DFT results

At the r2SCAN+rVV10 level, SrTiO$_{3}$(001) (tetragonal, TiO$_{2}$-terminated), bare before adsorption of 5.0 HF per nm² (1.21 nm² surface cell) (remark: a rebuilt layer, which a real surface needn't reach; from a provisional projection) shows a mean ICOHP of the intact back bonds to O before the modification (surface Sr bonded to 1 F of the added atoms) of -0.58 eV and a mean ICOHP of the intact back bonds to O after the modification (surface Sr bonded to 1 F of the added atoms) of -0.55 eV.